First-principles data

We ran r2SCAN on the (010) face of BaTiOF4 (No. 57) (3 F termination above Ba, from the bulk band edges) and found that its ionization energy is 6.8 eV.
We ran HSE06 on the (100) surface of Ge (P43212) (ending in Ge over Ge, Ge and Ge, from the bulk band edges) and found that its ionization energy is 4.9 eV. As measured, Ge (Fd-3m) has an ionisation energy of 4.8 eV (vacuum-cleaved surface).
We ran r2SCAN+rVV10 on the (101) face of anti-K2NiF4-type Ba4Sb2O (half a layer of BaO termination above Ba, from the bulk band edges) and found that its ionization energy is 2.4 eV.
When the (10-11) face of Bi6SeO12 (No. 148) (O termination above Se, from the bulk band edges) is calculated with HSE06, the ionization energy is 6.6 eV.
We ran HSE06 on the (112) face of NbBO4 (No. 141) (O termination above O and NbB, from the bulk band edges) and found that its ionization energy is 8.9 eV.
We ran HSE06 on the (100) face of AuAlSe2 (No. 84) (half a layer of Au termination above Se, from the bulk band edges) and found that its ionization energy is 6.3 eV.
When the (21-34) face of α-NaFeO2-type SrHfN2 (SrHfN2 termination above SrHfN2, from the bulk band edges) is calculated with HSE06, the ionization energy is 3.3 eV.
We ran r2SCAN+rVV10 on the (101) face of Ag2InAlTe4 (No. 82) (Te termination above Al, Te and In, from the bulk band edges) and found that its ionization energy is 5.4 eV.
We ran r2SCAN on the (01-15) face of Sr3Nb2O8 (No. 166) (O termination above 2 O, from the bulk band edges) and found that its ionization energy is 6.7 eV.
When the (001) face of BaAg2O2 (No. 141) (half a layer of Ag termination above O, from the bulk band edges) is calculated with HSE06, the ionization energy is 4.7 eV.
When the (010) surface of BaF3 (Pmmn) (ending in F over BaF, from the bulk band edges) is calculated with r2SCAN, the ionization energy is 8.1 eV.
We ran r2SCAN on the (110) face of rock-salt ScN (No. 225) (half a layer of ScN termination above ScN, from the bulk band edges) and found that its ionization energy is 3.7 eV.
We ran r2SCAN+rVV10 on the (10-1) face of Na3YBr6 (No. 14) (Br termination above Br, Br and Na, from the bulk band edges) and found that its ionization energy is 7.6 eV.
When the (100) surface of rock-salt YN (Fm-3m) (ending in YN over YN, from the bulk band edges) is calculated with r2SCAN, the ionization energy is 3.4 eV.
We ran HSE06 on the (011) surface of BaAu2SiTe4 (I222) (ending in half a plane of Ba over Te, from the bulk band edges) and found that its ionization energy is 3.6 eV.
When the (101) face of BeP2 (No. 92) (BeP termination above P, from the bulk band edges) is calculated with HSE06, the ionization energy is 6.1 eV.
We ran HSE06 on the (001) surface of Na3GaF6 (P21/c) (ending in Na over F, from the bulk band edges) and found that its ionization energy is 9.1 eV.
When the (10-11) face of rhombohedral GdOF (F termination above Gd, from the bulk band edges) is calculated with r2SCAN, the ionization energy is 7.3 eV.
We ran r2SCAN+rVV10 on the (011) face of BPS4 (No. 23) (S termination above S and BP, from the bulk band edges) and found that its ionization energy is 6.1 eV.
We ran r2SCAN+rVV10 on the (11-24) surface of KZnAs (P63/mmc) (ending in KZnAs over KZnAs, from the bulk band edges) and found that its ionization energy is 3.6 eV.
When the (112) face of SrS2 (No. 140) (S termination above Sr2S2, from the bulk band edges) is calculated with HSE06, the ionization energy is 4.4 eV.
When the (111) face of FeSi-type RuSi (half a layer of Ru termination above Si, from the bulk band edges) is calculated with r2SCAN, the ionization energy is 4.9 eV.
We ran HSE06 on the (10-11) face of GaAl3O6 (No. 148) (AlO termination above O and AlO, from the bulk band edges) and found that its ionization energy is 8.1 eV.
When the (101) face of Ge5Te4Se (No. 12) (Ge5Te4Se termination above Ge5Te4Se, from the bulk band edges) is calculated with HSE06, the ionization energy is 4.2 eV.
We ran HSE06 on the (100) face of Ca4SiN4 (No. 14) (Ca termination above N, from the bulk band edges) and found that its ionization energy is 3.1 eV.
When the (001) surface of Ga4Sb3As (I-42m) (ending in half a plane of Sb over 2 Ga, from the bulk band edges) is calculated with HSE06, the ionization energy is 5.0 eV.
We ran r2SCAN+U on the (010) face of Ni3Fe4(PO4)6 (No. 2) (half a layer of O termination above half a layer of O and FeO, from the bulk band edges) and found that its ionization energy is 7.6 eV.
We ran HSE06 on the (011) surface of Ba3SiO (Imma) (ending in half a plane of Ba over Si, from the bulk band edges) and found that its ionization energy is 2.7 eV.
We ran r2SCAN on the (010) surface of Sr2P2S6 (P21/c) (ending in S over S, from the bulk band edges) and found that its ionization energy is 6.4 eV.
When the (110) face of wurtzite-stannite Cu2ZnSnS4 (S termination above Zn, from the bulk band edges) is calculated with HSE06, the ionization energy is 5.5 eV. When Cu2ZnSnS4 (I-4) is measured, the ionisation energy is 5.28 eV (single crystal, XPS).
When the (21-34) face of La3ScO6 (No. 148) (LaO termination above LaO and O, from the bulk band edges) is calculated with r2SCAN, the ionization energy is 4.7 eV.
When the (010) face of CsSbSe2 (No. 14) (half a layer of Se termination above Sb, Se, Cs, Cs, Se, Sb, 2 Se and Sb, from the bulk band edges) is calculated with r2SCAN+rVV10, the ionization energy is 5.7 eV.